tetragonal SrAl2NbO6 (strontium aluminum niobium oxide) (I-42m); GGA-PBE (remark: doubtful: it includes the strain energy of another functional's geometry); formation energy -2.61 eV per atom
In2SeS (R3m); LDA; formation energy -0.53 eV per atom